hybrid DFT (HSE06) run on platinum ditelluride, sheet finished: valence band maximum below the vacuum level = 5.07 eV
DFT (r2SCAN) run on antimony trisulfide, sheet finished: valence band maximum below the vacuum level = 5.43 eV
DFT-LDA run on ordered GeTe0.5Se0.5, sheet, +2% uniaxial strain along the shortest lattice vector finished: valence band maximum below the vacuum level = 4.82 eV
DFT (PBEsol) run on SnSSe, sheet finished: valence band maximum below the vacuum level = 6.14 eV
PW91 run on indium monosulfide, sheet, in-plane ε_xx = ε_yy = -1% finished: valence band maximum below the vacuum level = 5.78 eV
optB88-vdW run on Bi5SbTe9, sheet finished: valence band maximum below the vacuum level = 5.52 eV
HSE03 run on PtSnS2Se2, sheet finished: valence band maximum below the vacuum level = 6.53 eV
DFT (PBEsol) run on ordered W0.5Mo0.5S2, sheet finished: valence band maximum below the vacuum level = 5.86 eV